* Al2SbAs in P-4m2: DFT-LDA volume 25 Å³ per atom